First-principles data

HSE06 gives the C_i^0 defect in Al7AgCa2 (P4mm, #99) (40 atoms per supercell, pure elements as reference) (remark: doubtful: it includes the strain energy of another functional's geometry) a ΔEf of 2.57 eV.

r²SCAN predicts that a neutral As-on-Si antisite (site 1 of 2) in Y8Si5As (I-4) (28-atom cell, from the pure elements) has a ΔEf of -1.49 eV.

SCAN gives the Vac_Sn^0 defect in Sn2CdBeAs4 (I-42m, #121) (32 atoms per supercell, pure elements as reference) (remark: doubtful: it includes the strain energy of another functional's geometry) a ΔEf of 3.82 eV.

MACE-MPA-0 (machine-learned potential) gives the Vac_Ru^0 defect (next to 6 Al, 6 Ru and 2 Ta) in Al5Ru6Ta (Cmmm, #65) (36 atoms per supercell, pure elements as reference) a ΔEf of 1.93 eV.

vdW-DF-C09 predicts that a neutral Ir vacancy (site 1 of 3) in La2Ir4ZnGe3 (P-4m2) (30-atom cell, from the pure elements) (remark: doubtful: it includes the strain energy of another functional's geometry) has a ΔEf of 1.49 eV.

r2SCAN+rVV10 predicts that the Vac_O^0 defect (site 1 of 4) in Mn3TeO8 (P2, #3) (24 atoms per supercell, pure elements as reference) (remark: doubtful: it includes the strain energy of another functional's geometry) has a ΔEf of 3.02 eV.

MS1 predicts that the Ir_Hf^0 defect in RhIrHfSc (F-43m, #216) (32 atoms per supercell, pure elements as reference) (remark: doubtful: it includes the strain energy of another functional's geometry) has a ΔEf of 2.22 eV.

r2SCAN-L predicts that the Ag_Pd^0 defect (site 4 of 4) in AgPd9Pt2 (P4/mmm, #123) (24 atoms per supercell, pure elements as reference) (remark: doubtful: it includes the strain energy of another functional's geometry) has a ΔEf of -0.02 eV.

r2SCAN+SOC predicts that the Hf_i^0 defect in Hf3CaN4 (P63/mmc, #194) (48 atoms per supercell, pure elements as reference) (remark: doubtful: it includes the strain energy of another functional's geometry) has a ΔEf of 7.69 eV.

LDA gives a neutral Na vacancy in NaZnSO4F (C2/c) (32-atom cell, from the pure elements) (remark: doubtful: it includes the strain energy of another functional's geometry) a ΔEf of 5.41 eV.

SevenNet-0 (machine-learned potential) predicts that the Vac_Pd^0 defect in Ga2PdY (Cmcm, #63) (32 atoms per supercell, pure elements as reference) has a ΔEf of 1.81 eV.

GGA-PBEsol gives a neutral Zn vacancy (site 3 of 3) in CdZn6S7 (C2) (28-atom cell, from the pure elements) (remark: doubtful) a ΔEf of 4.12 eV.

r2SCAN+D4 predicts that the F_i^0 defect in GaIn5P3As3 (Cm, #8) (36 atoms per supercell, pure elements as reference) has a ΔEf of -2.31 eV.

GGA-PBEsol gives the Vac_Zr^0 defect (site 2 of 4) in NbZr4HfN6 (P3m1, #156) (36 atoms per supercell, pure elements as reference) a ΔEf of 3.32 eV.

r²SCAN predicts that the Vac_In^0 defect in In3TiZr3Se8 (R-3m, #166) (30 atoms per supercell, pure elements as reference) has a ΔEf of -0.60 eV.

GGA-PBEsol gives the As_Au^0 defect in AuLaAs (P3m1, #156) (27 atoms per supercell, pure elements as reference) (remark: doubtful: a reported test of magnetic order or of stability may not show what is said of it) a ΔEf of 0.00 eV.

GGA-PBEsol predicts that the Cd_i^0 defect in CdFrCl3 (Pm-3m, #221) (40 atoms per supercell, pure elements as reference) (remark: doubtful) has a ΔEf of 2.86 eV.

r²SCAN predicts that the Vac_C^0 defect (next to 3 Ge and 1 Si) in ordered Ge0.5Si3.5C (R3m, #160) (30 atoms per supercell, pure elements as reference) has a ΔEf of 0.22 eV.

HSE06 gives the Pt_Y^0 defect (site 2 of 2) in Pt12TaY3 (P4/mmm, #123) (32 atoms per supercell, pure elements as reference) (remark: doubtful: it includes the strain energy of another functional's geometry) a ΔEf of 5.14 eV.

HSE06 gives the O_i^0 defect in BiYO2F2 (P-4m2, #115) (24 atoms per supercell, pure elements as reference) a ΔEf of 1.26 eV.

r²SCAN gives the Vac_Nb^0 defect (next to 3 Al, 12 Fe and 1 Ta) in AlFe8Nb2Ta (P3m1, #156) (36 atoms per supercell, pure elements as reference) a ΔEf of 3.77 eV.

GGA-PBEsol predicts that the Hf_Cr^0 defect (site 1 of 3) in HfCrCN (P3m1, #156) (48 atoms per supercell, pure elements as reference) has a ΔEf of -2.35 eV.

GGA-PBEsol predicts that the Vac_Ga^0 defect (site 1 of 2) in ordered Ga0.75Al0.25N (Pmm2, #25) (32 atoms per supercell, pure elements as reference) has a ΔEf of 7.58 eV.

r²SCAN predicts that the Vac_Zn^0 defect (4-fold site) in AlZn3Pt4Sr2 (P-4m2, #115) (40 atoms per supercell, pure elements as reference) has a ΔEf of 1.53 eV.